Simulation summary

Compound, Method, Remark, ΔE_elec of reaction [eV], "Thermodynamic driving force as ΔG of reaction at 200 °C, each gas at 1 bar [eV]", "Thermodynamic driving force as ΔG of reaction at 300 °C, each gas at 1 bar [eV]", "Thermodynamic driving force as ΔG of reaction at 400 °C, each gas at 1 bar [eV]"
reaction MoOCl4(g) + 3 H2(g) → Mo(s) + 4 HCl(g) + H2O(g), optB88-vdW//rev-vdW-DF2, "this method missed its lab check, putting depositions too far uphill", 1.15, 0.51, 0.33, 0.17
the reaction RuF5(g) + 5/2 CH3CH(CH3)OH(g) → Ru(s) + 5/2 CH3C(CH3)O(g) + 5 HF(g), r2SCAN+rVV10//rev-vdW-DF2, "this method missed its lab check, putting depositions too far uphill", -1.91, -4.93, -5.50, -6.07
the reaction Rh(CH2CHCH2)3(g) + 9 (CH3)2NNH2(g) → Rh(s) + 9 CH3NCH2(g) + 9 HCN(g) + 33/2 H2(g), r2SCAN+rVV10//rev-vdW-DF2, "this method missed its lab check, putting depositions too far uphill", 18.43, -2.97, -6.47, -10.03